1. gallium zinc oxide (amorphous, 2 Ga per 1 Zn), O atom (bonded to 3 Ga; 3.86 Å from the defect) at interstitial H (charge -1; as a hydroxyl; nearest metals Ga at 2.4 Å, Zn at 2.5 Å, Zn at 2.7 Å, Ga at 3.2 Å and Ga at 3.2 Å): r2SCAN (remark: not checked against measurements; a learned potential made the glass; metals trap two of the electrons; without the cell's charged background, about 0.2 eV higher per unit of positive charge; with the core hole its sign may differ) initial-state O 1s core-level binding energy shift relative to the O average in the defect-free film 0.61 eV, initial-state O 1s core-level binding energy shift relative to the same atom in the defect-free structure 0.07 eV
2. amorphous In2O3, O atom (bonded to 4 In; 3.43 Å from the defect) at an O vacancy with one H 3.8 Å away (charge -1; as H on metal; the missing O was bonded to 3 In; the metals nearest to the vacant site are In at 1.8 Å, In at 1.9 Å, In at 2.2 Å, In at 3.5 Å and In at 3.5 Å): r2SCAN (remark: not checked against measurements; a learned potential made the glass; it may ionize in a larger cell; metals trap two of the electrons, and in HSE06 such forms are almost never as stable as charge +1; without the cell's charged background, about 0.2 eV higher per unit of positive charge; with the core hole its sign may differ) initial-state O 1s core-level binding energy shift relative to the O average in the defect-free film 0.10 eV, initial-state O 1s core-level binding energy shift relative to the same atom in the defect-free structure -0.13 eV
3. indium zinc oxide (amorphous, 2 In per 1 Zn), O atom (bonded to 3 In and 1 Zn; 3.59 Å from the defect) at an O vacancy (charge +2; the missing O was bonded to 4 In; nearest metals In at 2.4 Å, In at 2.4 Å, In at 2.7 Å, In at 2.9 Å and Zn at 3.6 Å): r2SCAN (remark: not checked against measurements; a learned potential made the glass; without the cell's charged background, about 0.2 eV higher per unit of positive charge; with the core hole its sign may differ) initial-state O 1s core-level binding energy shift relative to the O average in the defect-free film 0.15 eV, initial-state O 1s core-level binding energy shift relative to the same atom in the defect-free structure 0.32 eV
4. amorphous InGaZnO4 of low density (4.75 g/cm³), O atom (bonded to 2 In and 1 Zn; 3.96 Å from the defect) at an O vacancy holding one H (charge -1; as H on metal; the missing O was bonded to 2 In, 1 Ga and 1 Zn; nearest metals In at 1.7 Å, Ga at 2.0 Å, In at 2.4 Å, Zn at 2.7 Å and Zn at 3.4 Å): r2SCAN (remark: not checked against measurements; a learned potential made the glass; it may ionize in a larger cell; metals trap two of the electrons, and in HSE06 such forms are almost never as stable as charge +1; without the cell's charged background, about 0.2 eV higher per unit of positive charge; with the core hole its sign may differ) initial-state O 1s core-level binding energy shift relative to the O average in the defect-free film 0.16 eV, initial-state O 1s core-level binding energy shift relative to the same atom in the defect-free structure 0.20 eV
5. a-InGaZnO (In:Ga:Zn = 1:1:2), O atom (bonded to 2 In and 2 Zn; 3.72 Å from the defect) at an O vacancy (charge 0; the missing O was bonded to 1 Ga and 2 Zn; nearest metals Zn at 1.6 Å, Ga at 1.6 Å, Zn at 2.1 Å, Zn at 3.3 Å and Ga at 3.3 Å): r2SCAN (remark: not checked against measurements; a learned potential made the glass; includes a lasting rearrangement of the glass; with the core hole its sign may differ) initial-state O 1s core-level binding energy shift relative to the O average in the defect-free film -0.33 eV, initial-state O 1s core-level binding energy shift relative to the same atom in the defect-free structure -0.17 eV
6. gallium zinc oxide (amorphous, 1 Ga per 5 Zn), O atom (bonded to 1 Ga and 3 Zn; 2.87 Å from the defect) at interstitial H (charge -1; as H on metal; nearest metals Zn at 1.7 Å, Zn at 1.8 Å, Zn at 2.8 Å, Zn at 3.3 Å and Zn at 3.4 Å): r2SCAN (remark: not checked against measurements; a learned potential made the glass; usually not the lowest form at this charge; without the cell's charged background, about 0.2 eV higher per unit of positive charge; with the core hole its sign may differ) initial-state O 1s core-level binding energy shift relative to the O average in the defect-free film -0.43 eV, initial-state O 1s core-level binding energy shift relative to the same atom in the defect-free structure -0.45 eV
7. amorphous Ga-Zn oxide (Ga:Zn = 1:1), O atom (bonded to 2 Ga and 1 Zn; 3.21 Å from the defect) at interstitial H (charge -1; as H on metal; nearest metals Zn at 1.6 Å, Zn at 1.8 Å, Ga at 2.9 Å, Zn at 3.2 Å and Zn at 3.3 Å): r2SCAN (remark: not checked against measurements; a learned potential made the glass; usually not the lowest form at this charge; without the cell's charged background, about 0.2 eV higher per unit of positive charge; with the core hole its sign may differ) initial-state O 1s core-level binding energy shift relative to the O average in the defect-free film 0.04 eV, initial-state O 1s core-level binding energy shift relative to the same atom in the defect-free structure 0.02 eV
8. amorphous In-Ga-Zn oxide (In:Ga:Zn = 3:2:1), O atom (bonded to 1 In and 3 Ga; to 3 Ga without the defect; 2.89 Å from the defect) at an O vacancy holding one H (charge -1; as H on metal; the missing O was bonded to 2 In and 2 Ga; nearest metals Ga at 1.6 Å, In at 2.1 Å, Ga at 2.2 Å, In at 2.8 Å and Zn at 3.4 Å): r2SCAN (remark: not checked against measurements; a learned potential made the glass; it may ionize in a larger cell; metals trap two of the electrons, and in HSE06 such forms are almost never as stable as charge +1; without the cell's charged background, about 0.2 eV higher per unit of positive charge; with the core hole its sign may differ) initial-state O 1s core-level binding energy shift relative to the O average in the defect-free film 0.33 eV, initial-state O 1s core-level binding energy shift relative to the same atom in the defect-free structure 0.05 eV
9. a-InGaZnO (In:Ga:Zn = 5:1:6), O atom (bonded to 3 In; 2.85 Å from the defect) at an O vacancy holding one H (charge +1; as H on metal; the missing O was bonded to 2 In and 2 Zn; nearest metals Zn at 1.7 Å, In at 2.0 Å, In at 2.6 Å, Zn at 2.8 Å and Zn at 3.0 Å): r2SCAN (remark: not checked against measurements; a learned potential made the glass; without the cell's charged background, about 0.2 eV higher per unit of positive charge; with the core hole its sign may differ) initial-state O 1s core-level binding energy shift relative to the O average in the defect-free film -0.23 eV, initial-state O 1s core-level binding energy shift relative to the same atom in the defect-free structure 0.04 eV
10. amorphous In-Ga-Zn oxide (In:Ga:Zn = 2:1:1), O atom (bonded to 2 In and 1 Ga; to 3 In and 1 Ga without the defect; 2.42 Å from the defect) at an O vacancy holding two H (charge 0; as two H on metals; the missing O was bonded to 1 In, 2 Ga and 1 Zn; nearest metals Ga at 1.7 Å, Zn at 1.8 Å, In at 2.2 Å, Ga at 3.1 Å and In at 3.7 Å): r2SCAN (remark: not checked against measurements; a learned potential made the glass; with the core hole its sign may differ) initial-state O 1s core-level binding energy shift relative to the O average in the defect-free film -0.22 eV, initial-state O 1s core-level binding energy shift relative to the same atom in the defect-free structure -0.35 eV
11. amorphous In-Ga-Zn oxide (In:Ga:Zn = 10:1:1), O atom (bonded to 3 In and 1 Ga; 3.26 Å from the defect) at an O vacancy (charge 0; the missing O was bonded to 4 In; nearest metals In at 1.8 Å, In at 2.0 Å, In at 2.4 Å, In at 2.7 Å and In at 3.9 Å): r2SCAN (remark: not checked against measurements; a learned potential made the glass; with the core hole its sign may differ) initial-state O 1s core-level binding energy shift relative to the O average in the defect-free film -0.20 eV, initial-state O 1s core-level binding energy shift relative to the same atom in the defect-free structure -0.03 eV
12. amorphous In-Ga oxide (In:Ga = 3:1), O atom (bonded to 1 In and 2 Ga; to 2 In and 2 Ga without the defect; 3.27 Å from the defect) at an O vacancy (charge +2; the missing O was bonded to 3 In and 1 Ga; nearest metals In at 1.9 Å, In at 2.2 Å, Ga at 2.4 Å, In at 2.6 Å and In at 3.3 Å): r2SCAN (remark: not checked against measurements; a learned potential made the glass; without the cell's charged background, about 0.2 eV higher per unit of positive charge; with the core hole its sign may differ) initial-state O 1s core-level binding energy shift relative to the O average in the defect-free film -0.36 eV, initial-state O 1s core-level binding energy shift relative to the same atom in the defect-free structure -0.28 eV
13. a-InGaZnO (In:Ga:Zn = 2:1:3), O atom (bonded to 2 Ga and 1 Zn; 3.52 Å from the defect) at interstitial H (charge -1; as H on metal; nearest metals Zn at 1.7 Å, Ga at 1.8 Å, In at 2.6 Å, Ga at 3.0 Å and Zn at 3.0 Å): r2SCAN (remark: not checked against measurements; a learned potential made the glass; usually not the lowest form at this charge; without the cell's charged background, about 0.2 eV higher per unit of positive charge; with the core hole its sign may differ) initial-state O 1s core-level binding energy shift relative to the O average in the defect-free film -0.09 eV, initial-state O 1s core-level binding energy shift relative to the same atom in the defect-free structure -0.01 eV
14. gallium zinc oxide (amorphous, 5 Ga per 1 Zn), O atom (bonded to 3 Ga; 3.59 Å from the defect) at interstitial H (charge +1; as a hydroxyl; nearest metals Ga at 2.3 Å, Ga at 2.5 Å, Zn at 2.6 Å, Ga at 2.6 Å and Zn at 3.1 Å): r2SCAN (remark: not checked against measurements; a learned potential made the glass; without the cell's charged background, about 0.2 eV higher per unit of positive charge; with the core hole its sign may differ) initial-state O 1s core-level binding energy shift relative to the O average in the defect-free film -0.50 eV, initial-state O 1s core-level binding energy shift relative to the same atom in the defect-free structure -0.25 eV
15. amorphous In-Ga-Zn oxide (In:Ga:Zn = 1:2:1), O atom (bonded to 2 In and 2 Ga; 2.99 Å from the defect) at an O vacancy holding two H (charge 0; as two H on metals; the missing O was bonded to 1 In, 1 Ga and 1 Zn; nearest metals Zn at 1.8 Å, Ga at 2.1 Å, In at 2.6 Å, Ga at 3.1 Å and Ga at 3.2 Å): r2SCAN (remark: not checked against measurements; a learned potential made the glass; with the core hole its sign may differ) initial-state O 1s core-level binding energy shift relative to the O average in the defect-free film 0.26 eV, initial-state O 1s core-level binding energy shift relative to the same atom in the defect-free structure 0.06 eV
16. indium gallium oxide (amorphous, 1 In per 5 Ga), O atom (bonded to 3 Ga; 3.56 Å from the defect) at an O vacancy holding two H (charge 0; as two H on metals; the missing O was bonded to 1 In and 2 Ga; nearest metals Ga at 2.0 Å, In at 2.0 Å, Ga at 2.4 Å, Ga at 3.0 Å and Ga at 3.2 Å): r2SCAN (remark: not checked against measurements; a learned potential made the glass; with the core hole its sign may differ) initial-state O 1s core-level binding energy shift relative to the O average in the defect-free film -0.04 eV, initial-state O 1s core-level binding energy shift relative to the same atom in the defect-free structure 0.09 eV
17. indium gallium oxide (amorphous, 1 In per 2 Ga), O atom (bonded to 1 In and 2 Ga; 3.13 Å from the defect) at an O vacancy (charge +2; the missing O was bonded to 3 In and 1 Ga; nearest metals Ga at 2.3 Å, In at 2.3 Å, In at 2.4 Å, In at 2.7 Å and Ga at 2.9 Å): r2SCAN (remark: not checked against measurements; a learned potential made the glass; without the cell's charged background, about 0.2 eV higher per unit of positive charge; with the core hole its sign may differ) initial-state O 1s core-level binding energy shift relative to the O average in the defect-free film -0.26 eV, initial-state O 1s core-level binding energy shift relative to the same atom in the defect-free structure -0.04 eV
18. indium zinc oxide (amorphous, 1 In per 3 Zn), O atom (bonded to 1 In and 3 Zn; 2.45 Å from the defect) at an O vacancy with one H 3.0 Å away (charge -1; as H on metal; the missing O was bonded to 1 In and 3 Zn; the metals nearest to the vacant site are Zn at 1.4 Å, Zn at 1.5 Å, In at 2.1 Å, Zn at 2.5 Å and Zn at 3.2 Å): r2SCAN (remark: not checked against measurements; a learned potential made the glass; it may ionize in a larger cell; metals trap two of the electrons, and in HSE06 such forms are almost never as stable as charge +1; without the cell's charged background, about 0.2 eV higher per unit of positive charge; with the core hole its sign may differ) initial-state O 1s core-level binding energy shift relative to the O average in the defect-free film -0.49 eV, initial-state O 1s core-level binding energy shift relative to the same atom in the defect-free structure -0.44 eV
19. a-InGaZnO (In:Ga:Zn = 2:3:1), O atom (neighbours Ga at 1.84 Å (which has 4 O), Ga at 2.06 Å (5 O), In at 2.38 Å (6 O), In at 2.45 Å (6 O); 2.3 Å from the defect) at an O vacancy with one H 5.5 Å away (charge +1; as H on metal; the missing O was bonded to 1 In and 2 Ga; the metals nearest to the vacant site are Ga at 1.8 Å, Ga at 2.1 Å, In at 2.3 Å, Ga at 2.8 Å and Ga at 3.3 Å): r2SCAN (remark: not checked against measurements; a learned potential made the glass; without the cell's charged background, about 0.2 eV higher per unit of positive charge; with the core hole its sign may differ) initial-state O 1s core-level binding energy shift relative to the O average in the defect-free film 0.14 eV, initial-state O 1s core-level binding energy shift relative to the same atom in the defect-free structure 0.59 eV
20. amorphous In-Ga-Zn oxide (In:Ga:Zn = 1:1:4), O atom (bonded to 1 In and 2 Zn; 2.94 Å from the defect) at an O vacancy holding one H (charge -1; as H on metal; the missing O was bonded to 1 Ga and 2 Zn; nearest metals Ga at 1.6 Å, Zn at 1.7 Å, Zn at 2.3 Å, Zn at 3.1 Å and Zn at 3.2 Å): r2SCAN (remark: not checked against measurements; a learned potential made the glass; metals trap two of the electrons, and in HSE06 such forms are almost never as stable as charge +1; without the cell's charged background, about 0.2 eV higher per unit of positive charge; with the core hole its sign may differ) initial-state O 1s core-level binding energy shift relative to the O average in the defect-free film -0.08 eV, initial-state O 1s core-level binding energy shift relative to the same atom in the defect-free structure -0.01 eV
21. amorphous In-Zn oxide (In:Zn = 1:5), O atom (bonded to 1 In and 3 Zn; 2.73 Å from the defect) (the lower in shift of 2 such) at interstitial H (charge -1; as H on metal; nearest metals Zn at 1.6 Å, Zn at 1.9 Å, Zn at 2.1 Å, Zn at 3.0 Å and Zn at 3.1 Å): r2SCAN (remark: not checked against measurements; a learned potential made the glass; usually not the lowest form at this charge; without the cell's charged background, about 0.2 eV higher per unit of positive charge; with the core hole its sign may differ) initial-state O 1s core-level binding energy shift relative to the O average in the defect-free film -0.06 eV, initial-state O 1s core-level binding energy shift relative to the same atom in the defect-free structure -0.30 eV
22. indium gallium oxide (amorphous, 2 In per 1 Ga), O atom (bonded to 3 In; 2.07 Å from the defect) at an O vacancy holding two H (charge +2; as one H on metal and a hydroxyl; the missing O was bonded to 4 In; nearest metals In at 2.1 Å, In at 2.2 Å, In at 2.5 Å, In at 2.6 Å and Ga at 3.6 Å): r2SCAN (remark: not checked against measurements; a learned potential made the glass; without the cell's charged background, about 0.2 eV higher per unit of positive charge; with the core hole its sign may differ) initial-state O 1s core-level binding energy shift relative to the O average in the defect-free film -0.42 eV, initial-state O 1s core-level binding energy shift relative to the same atom in the defect-free structure 0.22 eV
23. amorphous In-Ga-Zn oxide (In:Ga:Zn = 1:4:1), O atom (bonded to 1 In, 1 Ga and 1 Zn; 2.86 Å from the defect) at an O vacancy holding one H (charge +1; as H on metal; the missing O was bonded to 1 In and 2 Ga; nearest metals Ga at 2.0 Å, In at 2.1 Å, Ga at 2.2 Å, Ga at 3.1 Å and In at 3.6 Å): r2SCAN (remark: not checked against measurements; a learned potential made the glass; without the cell's charged background, about 0.2 eV higher per unit of positive charge; with the core hole its sign may differ) initial-state O 1s core-level binding energy shift relative to the O average in the defect-free film -0.38 eV, initial-state O 1s core-level binding energy shift relative to the same atom in the defect-free structure 0.22 eV
24. indium zinc oxide (amorphous, 1 In per 1 Zn), O atom (bonded to 2 In and 2 Zn; 3.95 Å from the defect) at an O vacancy (charge +2; the missing O was bonded to 3 In and 1 Zn; nearest metals In at 2.0 Å, Zn at 2.2 Å, In at 2.4 Å, In at 2.5 Å and In at 3.5 Å): r2SCAN (remark: not checked against measurements; a learned potential made the glass; without the cell's charged background, about 0.2 eV higher per unit of positive charge; with the core hole its sign may differ) initial-state O 1s core-level binding energy shift relative to the O average in the defect-free film -0.15 eV, initial-state O 1s core-level binding energy shift relative to the same atom in the defect-free structure -0.20 eV
25. a-InGaZnO (In:Ga:Zn = 1:3:6), O atom (bonded to 2 Ga and 1 Zn; 3.04 Å from the defect) (the higher in shift of 2 such) at an O vacancy (charge 0; the missing O was bonded to 1 Ga and 3 Zn; nearest metals Zn at 1.5 Å, Ga at 1.6 Å, Zn at 2.0 Å, Zn at 2.7 Å and Zn at 3.5 Å): r2SCAN (remark: not checked against measurements; a learned potential made the glass; with the core hole its sign may differ) initial-state O 1s core-level binding energy shift relative to the O average in the defect-free film 0.24 eV, initial-state O 1s core-level binding energy shift relative to the same atom in the defect-free structure -0.06 eV
26. gallium zinc oxide (amorphous, 1 Ga per 2 Zn), O atom (bonded to 1 Ga and 2 Zn; 2.61 Å from the defect) at interstitial H (charge -1; as a hydroxyl; nearest metals Zn at 2.4 Å, Zn at 2.4 Å, Ga at 2.5 Å, Zn at 2.9 Å and Zn at 3.1 Å): r2SCAN (remark: not checked against measurements; a learned potential made the glass; metals trap two of the electrons, and in HSE06 such forms are almost never as stable as charge +1; includes a lasting rearrangement of the glass; without the cell's charged background, about 0.2 eV higher per unit of positive charge; with the core hole its sign may differ) initial-state O 1s core-level binding energy shift relative to the O average in the defect-free film -0.38 eV, initial-state O 1s core-level binding energy shift relative to the same atom in the defect-free structure 0.04 eV
27. indium gallium oxide (amorphous, 1 In per 1 Ga), O atom (bonded to 1 In and 2 Ga; 2.89 Å from the defect) at interstitial H (charge -1; as a hydroxyl; nearest metals Ga at 2.4 Å, Ga at 2.6 Å, Ga at 2.6 Å, In at 2.7 Å and In at 3.4 Å): r2SCAN (remark: not checked against measurements; a learned potential made the glass; metals trap two of the electrons, and in HSE06 such forms are almost never as stable as charge +1; without the cell's charged background, about 0.2 eV higher per unit of positive charge; with the core hole its sign may differ) initial-state O 1s core-level binding energy shift relative to the O average in the defect-free film -0.40 eV, initial-state O 1s core-level binding energy shift relative to the same atom in the defect-free structure -0.05 eV
28. a-InGaZnO (In:Ga:Zn = 4:1:1), O atom (bonded to 1 In, 1 Ga and 1 Zn; 2.65 Å from the defect) at an O vacancy holding one H (charge +1; as H on metal; the missing O was bonded to 2 In, 1 Ga and 1 Zn; nearest metals Ga at 1.6 Å, Zn at 2.1 Å, In at 2.4 Å, In at 2.5 Å and Ga at 3.2 Å): r2SCAN (remark: not checked against measurements; a learned potential made the glass; without the cell's charged background, about 0.2 eV higher per unit of positive charge; with the core hole its sign may differ) initial-state O 1s core-level binding energy shift relative to the O average in the defect-free film 0.21 eV, initial-state O 1s core-level binding energy shift relative to the same atom in the defect-free structure 0.36 eV
29. amorphous Ga2O3, O atom (bonded to 3 Ga; 3.68 Å from the defect) (the higher in shift of 2 such) at an O vacancy holding two H (charge 0; as two H on metals; the missing O was bonded to 3 Ga; nearest metals Ga at 1.9 Å, Ga at 2.2 Å, Ga at 2.6 Å, Ga at 2.7 Å and Ga at 2.9 Å): r2SCAN (remark: not checked against measurements; a learned potential made the glass; with the core hole its sign may differ) initial-state O 1s core-level binding energy shift relative to the O average in the defect-free film 0.24 eV, initial-state O 1s core-level binding energy shift relative to the same atom in the defect-free structure 0.01 eV
30. amorphous In-Zn oxide (In:Zn = 5:1), O atom (bonded to 4 In; 2.64 Å from the defect) at interstitial H (charge -1; as H on metal; nearest metals In at 1.8 Å, In at 2.3 Å, In at 2.5 Å, In at 3.1 Å and In at 3.1 Å): r2SCAN (remark: not checked against measurements; a learned potential made the glass; usually not the lowest form at this charge; includes a lasting rearrangement of the glass; without the cell's charged background, about 0.2 eV higher per unit of positive charge; with the core hole its sign may differ) initial-state O 1s core-level binding energy shift relative to the O average in the defect-free film 0.16 eV, initial-state O 1s core-level binding energy shift relative to the same atom in the defect-free structure -0.19 eV
31. a-InGaZnO (In:Ga:Zn = 3:1:1), O atom (bonded to 2 In and 2 Ga; 3.02 Å from the defect) at an O vacancy (charge 0; the missing O was bonded to 1 In and 2 Ga; nearest metals In at 1.5 Å, Ga at 1.6 Å, Ga at 2.4 Å, Zn at 2.7 Å and In at 3.4 Å): r2SCAN (remark: not checked against measurements; a learned potential made the glass; with the core hole its sign may differ) initial-state O 1s core-level binding energy shift relative to the O average in the defect-free film 0.23 eV, initial-state O 1s core-level binding energy shift relative to the same atom in the defect-free structure -0.33 eV